First-principles data

Formula  Space group  System  Functional  Remark  Surface formation energy [J m⁻²]
InB3P2Sb2  R3m  (11-20) facet, 3.7-Å-thick slab  PET-OMat-S (machine-learned potential)  -  0.49
AuInSn  R-3m  (0001) facet, 15.3-Å-thick slab  r2SCAN  -  0.41
InI  Cmcm  (001) facet, 4.7-Å-thick slab  PBEsol  -  0.16
Co3Cu2  Immm  (001) facet, 12.1-Å-thick slab  EAM (force field)  -  2.28
MgSn2O5  Cmcm  (001) facet, 10.2-Å-thick slab  PBEsol  -  1.74
MgZnHgTe3  Imm2  (100) surface, 11.2 Å film  PBEsol  -  0.28
AuPt  P4/mmm  (110) facet, 11.9-Å-thick slab  EAM (force field)  -  0.84
Li2MnO2F  Cc  (010) facet, 8.7-Å-thick slab  MS2  doubtful: it includes the strain energy of another functional's geometry  1.28
WMoSi4  Cmme  (110) facet, 7.9-Å-thick slab  rev-vdW-DF2  doubtful: it includes the strain energy of another functional's geometry  2.66
orthorhombic Cu2GeSe3  -  (100) facet, 4.0-Å-thick slab  PBE+D3  doubtful: it includes the strain energy of another functional's geometry  0.61
K5Sr2As3  I4/mmm  (100) facet, 5.4-Å-thick slab  PBEsol  -  0.29
GaAl2PAs2  P3m1  (11-20) surface, 7.9 Å film  SCAN  doubtful: it includes the strain energy of another functional's geometry  0.87
rock-salt PbSe  Fm-3m  (110) facet, 13.2-Å-thick slab  PBE  -  0.29
m-Li2ZrO3  -  (010) facet, 4.5-Å-thick slab  PBE  -  2.55
Sc2Ni2Sn  P4/mbm  (100) facet, 10.7-Å-thick slab  LDA (VWN)  doubtful: it includes the strain energy of another functional's geometry  1.67
Sc4InN5  Immm  (010) surface, 9.0 Å film  PBEsol  -  1.21
HfTiN  Cmmm  (010) facet, 14.9-Å-thick slab  PBEsol  -  2.86
Hf2ZrC3  P-3m1  (10-10) facet, 11.4-Å-thick slab  PBE  -  3.85
Li2PbGeS4  I-42m  (100) facet, 6.5-Å-thick slab  PBEsol  -  0.40
Ni2GeSi  Pmc21  (010) facet, 11.3-Å-thick slab  PBEsol  -  2.26
LiAgF2  R-3m  (10-10) facet, 4.3-Å-thick slab  revPBE+D3(BJ)  doubtful: it includes the strain energy of another functional's geometry  1.09
La4N3H3  P2/m  (100) facet, 12.0-Å-thick slab  PET-OMAD-S (machine-learned potential)  -  0.50
α′-Ag3In  Pm-3m  (111) facet, 7.3-Å-thick slab  PBE  -  0.58
BaMgGe  P4/nmm  (100) surface, 11.6 Å film  PBE  doubtful: it includes the strain energy of another functional's geometry  0.75